DFT results

Crystal	System	Functional	Remark	Quadrupole coupling C_Q of ¹⁷O [MHz]
amorphous phase of InGaZnO4 (3 K/ps quench)	O atom (bonded to 2 In and 1 Zn; 3.86 Å from the defect) at an O vacancy holding one H (charge -1; as H on metal; the missing O was bonded to 2 Ga and 1 Zn; nearest metals Ga at 1.6 Å, Zn at 1.7 Å, Ga at 2.1 Å, Ga at 3.1 Å and Zn at 3.5 Å)	HSE06 on r2SCAN geometries	such values missed their lab check; a learned potential made the glass; it may ionize in a larger cell; metals trap two of the electrons, and in HSE06 such forms are almost never as stable as charge +1	5.75